Ni4Zr3Ge2Si2 (space group Immm) by DFT-PBEsol -> volume per atom 14.3 Å^3/atom
ordered Cd0.5Hg0.25Zn0.25S (space group P1) by DFT-PBEsol -> volume per atom 23.4 Å^3/atom
Pb4GeTe5 (space group I4) by DFT-PBEsol -> effective mass of electrons 0.20 m0
SeO2Cl2 (space group Fdd2) by vdW-DF2 -> calculated minimum direct band gap 0.764 eV
GaAu2RhSc4 (space group R-3m) by vdW-DF3-opt1 -> calculated band gap 0.00 eV
Pd7Cu (space group I4/mmm) by GFN1-xTB (tight binding) (remark: without LO-TO splitting) -> highest Γ-point phonon frequency 188 cm^-1
HfSc2MgO6 (space group R-3) by hybrid DFT (HSE06) -> calculated band gap 6.49 eV
BiSnSe3 (space group R-3) by PET-OMAD-S+D3(BJ) (machine-learned potential) -> polycrystalline shear modulus in the Voigt-Reuss-Hill approximation 16.95 GPa, VRH-averaged elastic modulus E 44.07 GPa, second-order elastic constant C11 67.58 GPa, second-order elastic constant C12 22.72 GPa, second-order elastic constant C13 25.23 GPa, second-order elastic constant C33 50.93 GPa
Al2Cu3CoHf2 (space group P3m1) by DFT-PBEsol -> volume per atom 14.6 Å^3/atom
ordered Cd0.5Zn0.5S0.75Se0.25 (space group P3m1) by DFT (LDA) -> calculated minimum direct band gap 1.117 eV
AlIn2NiO6 (space group R3) by CHGNet 0.3.0 (machine-learned potential) -> polycrystalline shear modulus in the Voigt-Reuss-Hill approximation 52.46 GPa, VRH-averaged elastic modulus E 136.1 GPa, second-order elastic constant C11 223.4 GPa, second-order elastic constant C12 104.8 GPa, second-order elastic constant C13 65.03 GPa, second-order elastic constant C33 135.6 GPa
HfPd8 (space group I4/mmm), +1% uniaxial strain along [001] by hybrid DFT (HSE06) -> electronic density of states near the Fermi level (within about 0.2 eV) 0.625 states/eV per atom, elastic strain energy 0.356 meV per atom, longitudinal stress in uniaxial tension (+) or compression (−) 0.650 GPa
1T-PdSe2, -1% strain applied along the [1-100] axis by DFT (r2SCAN) -> 589 nm reflectivity 63.67 %, optical constant n at 589 nm 3.284, extinction coefficient κ (λ = 589 nm) 4.219, optical constant n at 193 nm 1.424, extinction coefficient κ (λ = 193 nm) 0.673
AuFe4Hf5 (space group P4/mmm) by MACE-MPA-0 (machine-learned potential) -> volume per atom 16.3 Å^3/atom
Ni8AuRhV2 (space group P-4m2) by DFT (r2SCAN) (remark: doubtful: it includes the strain energy of another functional's geometry) -> formation enthalpy -0.07 eV atom⁻¹
VCr5 (space group Cmmm) by r2SCAN-L (remark: doubtful: it includes the strain energy of another functional's geometry) -> formation enthalpy 0.02 eV atom⁻¹